DFT results

With PBE+D3(BJ), we obtain for In4As3N (P-43m) (remark: doubtful: it includes the strain energy of another functional's geometry) an InAs–InN mixing energy (F-43m endmembers as reference) of 118.9 meV/atom.